- amorphous Si3N4 with surface densities of 4.3 NH2 and 4.3 NH per nm², reaction N-H* + MoCp2H2 → N-MoH2(C5H5)* + CpH (MoCp2H2 = bis(cyclopentadienyl)dihydridomolybdenum) at a full inhibitor layer of acetylacetone (enol) (bound by Hacac + NH2* → C5H7O2* + NH3; 3.4 per nm²), cell footprint 1.16 nm², gas pressure set to 10 Pa: transition-state theory on HSE06-D3(BJ)//r2SCAN+rVV10 (remark: not checked against measurements; a structure isn't fully relaxed; from a constrained structure, not a true saddle; its edge-sharing tetrahedra may be unusually reactive; one patch of a glass that a learned potential made; the slab has a lower form; with estimated vibrations) log10 of the rate constant of the reaction from the adsorbed state in s⁻¹ (250 °C) -64.8
- bare Cu(111), reaction [C4H9S]* + SiH2I2 → I* + [C4H9S]SiH2I* at a full inhibitor layer of butanethiol (bound by BuSH → C4H9S* + ½ H2; 6.1 per nm²), 1.48 nm² cell, gas at 10 Pa: transition-state theory on rev-vdW-DF2//r2SCAN+rVV10 (remark: not checked against measurements; a higher saddle may lie on the way; an inhibitor lifts off the surface, over an unknown barrier; from a constrained structure, not a true saddle; includes a rearrangement of the surface; the top may be a constrained point on the way into the layer; with estimated vibrations) log10 of the rate constant of the reaction from the adsorbed state in s⁻¹ (400 °C) -4.3
- a-SiO2 with an OH site density of 4.1 sites/nm², reaction [C4H7O2]* + Hf(NMe2)4 → NMe2* + [C4H7O2]Hf(NMe2)3 (Hf(NMe2)4 = tetrakis(dimethylamido)hafnium) at a full inhibitor layer of butanoic acid (bound by nPrCOOH + OH* → C4H7O2* + H2O; 3.4 per nm²), less one molecule per cell,, cell footprint 1.45 nm², gas pressure set to 10 Pa: transition-state theory on ωB97M-V//r2SCAN+rVV10 (remark: not checked against measurements; a higher saddle may lie on the way; an unconfirmed saddle; one patch of a glass that a learned potential made; the slab has a lower form; with estimated vibrations) log10 of the rate constant of the reaction from the adsorbed state in s⁻¹ (250 °C) 2.2
- a-HfO2 with an OH site density of 6.7 sites/nm², reaction HfCl4 → HfCl3* + Cl* at a full inhibitor layer of trimethoxy(phenyl)silane (bound by SiPh(OMe)3 + H* → SiC8H11O2* + CH4O; 2.5 per nm²), cell footprint 1.19 nm², gas pressure set to 10 Pa: transition-state theory on optB88-vdW//r2SCAN+rVV10 (remark: not checked against measurements; an unconfirmed saddle; one patch of a glass that a learned potential made; with estimated vibrations) log10 of the rate constant of the reaction from the adsorbed state in s⁻¹ (250 °C) -6.4
- bare W(110), reaction AlMe2(OiPr) → AlC4H10O* + CH3* (AlMe2(OiPr) = isopropoxodimethylaluminium) at a full inhibitor layer of acetylacetone (enol) (bound by Hacac → C5H7O2* + ½ H2; 2.7 per nm²), less one molecule per cell,, 1.48 nm² cell, gas at 10 Pa: transition-state theory on optB88-vdW//r2SCAN+rVV10 (remark: not checked against measurements; from a constrained structure, not a true saddle; with estimated vibrations) log10 of the rate constant of the reaction from the adsorbed state in s⁻¹ (250 °C) 12.6, log10 of the reverse rate constant in s⁻¹ (250 °C) 9.8, log10 of the forward rate per site in s⁻¹, ignoring the reverse reaction (250 °C) 4.3
- a-Al2O3 with an OH site density of 7.2 sites/nm², reaction W(CO)6 → W(CO)5* + CO at a full inhibitor layer of aniline (bound by aniline + OH* → C6H6N* + H2O; 4.5 per nm²), cell footprint 1.11 nm², gas pressure set to 10 Pa: transition-state theory on ωB97M-V//r2SCAN+rVV10 (remark: not checked against measurements; from a constrained structure, not a true saddle; one patch of a glass that a learned potential made; the slab has a lower form; with estimated vibrations) log10 of the rate constant of the reaction from the adsorbed state in s⁻¹ (250 °C) -56.6
- clean TiN (100) facet, reaction SiMe2(nBu)(NMe2) → SiMe2(nBu)* + NMe2* (SiMe2(nBu)(NMe2) = butyl(dimethylamino)dimethylsilane), cell footprint 1.16 nm², gas pressure set to 10 Pa: transition-state theory on optB88-vdW//r2SCAN+rVV10 (remark: r2SCAN+rVV10 missed its lab check on sticking probabilities; crowded by its periodic images; with estimated vibrations) log10 of the rate constant of the reaction from the adsorbed state in s⁻¹ (250 °C) 0.1
- Mo(110) (clean surface), reaction SiH3(NiPr2) → SiH3* + NiPr2* (SiH3(NiPr2) = (diisopropylamino)silane) at a full inhibitor layer of butanethiol (bound by BuSH → C4H9S* + ½ H2; 5.9 per nm²), cell footprint 1.54 nm², gas pressure set to 10 Pa: transition-state theory on optB88-vdW//r2SCAN+rVV10 (remark: not checked against measurements; a structure isn't fully relaxed; from a constrained structure, not a true saddle; the inhibitors move aside, over an unknown barrier; with estimated vibrations) log10 of the rate constant of the reaction from the adsorbed state in s⁻¹ (250 °C) -48.5
- Ru(0001) (clean surface), reaction Ru(tmm)(CO)3 → C7H5O3Ru* + H* (by C-H scission; Ru(tmm)(CO)3 = tricarbonyl(trimethylenemethane)ruthenium) at a full inhibitor layer of benzenethiol (bound by PhSH → C6H5* + S* + ½ H2; 1.9 per nm²), cell footprint 1.57 nm², gas pressure set to 10 Pa: transition-state theory on optB88-vdW//r2SCAN+rVV10 (remark: not checked against measurements; the inhibitors move aside, over an unknown barrier; with estimated vibrations) log10 of the rate constant of the reaction from the adsorbed state in s⁻¹ (250 °C) -3.0
- a-TiO2 with an OH site density of 4.1 sites/nm², reaction O-[C6H11]* + Ru(EtCp)2 → O-Ru(EtCp)* + [C6H11]EtCp (Ru(EtCp)2 = bis(ethylcyclopentadienyl)ruthenium) at a full inhibitor layer of 3-hexyne (bound by hexyne + H* → C6H11*; 2.7 per nm²), less one molecule per cell,, cell footprint 1.46 nm², gas pressure set to 10 Pa: transition-state theory on HSE06-D3(BJ)//r2SCAN+rVV10 (remark: not checked against measurements; an unconfirmed saddle; one patch of a glass that a learned potential made; with estimated vibrations) log10 of the rate constant of the reaction from the adsorbed state in s⁻¹ (250 °C) -13.1